Calculated properties

- ferroelectric orthorhombic HfO2, F_O–Zr_Hf, charge 0, spin 1/2, on the O site with 3 Hf at a mean 2.10 Å, about C1 symmetry, nucleus: Hf with 7 O at 2.06 to 2.25 Å, 3.22 Å from the atom with the most spin: PBEsol on HSE06 geometries (remark: hardly checked against measurements for such a metal; the electron may be partly the host's own; the isotropic part lacks core polarization) ¹⁷⁷Hf Fermi contact hyperfine interaction -5.73 MHz, ¹⁷⁷Hf anisotropic hyperfine parameter b (A∥ = a + 2b) 4.36 MHz
- HfZrO4 in Pc, F on O's site next to Mg on Hf's site, polar orthorhombic phase, Hf and Zr in alternate (001) planes, charge 0, spin 1/2, on the O site with 1 Hf and 2 Zr at a mean 2.11 Å, about C1 symmetry, nucleus: Hf with 7 O at 2.02 to 2.26 Å, 2.26 Å from the atom with the most spin: r²SCAN on HSE06 geometries (remark: this charge is never the stable one; the isotropic part lacks core polarization) ¹⁷⁷Hf Fermi contact hyperfine interaction -14.9 MHz, ¹⁷⁷Hf anisotropic hyperfine parameter b (A∥ = a + 2b) -0.47 MHz
- theta-Al2O3 in C2/m, Hf on Al's site next to Hf on Al's site, charge +1, spin 1/2, on the Al site with 6 O at a mean 1.93 Å and the Al site with 6 O at a mean 1.93 Å, about Cs symmetry, nucleus: Hf with 6 O at 2.02 to 2.15 Å, part of the defect and with the most spin, mean of 2 alike: PBEsol on HSE06 geometries (remark: hardly checked against measurements for such a metal; the orbital term is left out, and may be large; the isotropic part lacks core polarization) ¹⁷⁷Hf Fermi contact hyperfine interaction -25.2 MHz, ¹⁷⁷Hf anisotropic hyperfine parameter b (A∥ = a + 2b) -11.3 MHz
- beta-Si3N4 in P63/m, no. 176, Hf_Si–Mg_Si, charge -1, spin 1/2, about Cs symmetry, nucleus: Hf with 5 N at 1.98 to 2.64 Å, part of the defect, 1.98 Å from the atom with the most spin: r²SCAN on HSE06 geometries (remark: the isotropic part lacks core polarization) ¹⁷⁷Hf Fermi contact hyperfine interaction -26.8 MHz, ¹⁷⁷Hf anisotropic hyperfine parameter b (A∥ = a + 2b) 7.32 MHz
- quartz (SiO2) in P3221, no. 154, Hf_Si–N_O, charge +2, spin 1/2, about C1 symmetry, nucleus: Hf with 5 O at 1.87 to 2.47 Å and 1 N at 2.15 Å, part of the defect, 2.15 Å from the atom with the most spin: DD-PBE0 on HSE06 geometries (remark: the isotropic part lacks core polarization) ¹⁷⁷Hf Fermi contact hyperfine interaction -28.8 MHz, ¹⁷⁷Hf anisotropic hyperfine parameter b (A∥ = a + 2b) 1.87 MHz
- AlN, Hf_Al–Ti_Al, charge -1, spin 3/2, about C1 symmetry, nucleus: Hf with 4 N at 2.02 to 2.15 Å, part of the defect, 2.75 Å from the atom with the most spin: DD-PBE0 on HSE06 geometries (remark: hardly checked against measurements for such a metal; the ground state is unsure; the orbital term is left out, and may be large; the isotropic part lacks core polarization) ¹⁷⁷Hf Fermi contact hyperfine interaction 53.6 MHz, ¹⁷⁷Hf anisotropic hyperfine parameter b (A∥ = a + 2b) 9.49 MHz
- hafnon (HfSiO4), La_Hf–H_i, charge -1, spin 1/2, about C1 symmetry, nucleus: Hf with 8 O at 2.10 to 2.40 Å, 4.07 Å from the atom with the most spin: HSE (remark: this charge is never the stable one; the isotropic part lacks core polarization) ¹⁷⁷Hf Fermi contact hyperfine interaction 20.0 MHz, ¹⁷⁷Hf anisotropic hyperfine parameter b (A∥ = a + 2b) 1.62 MHz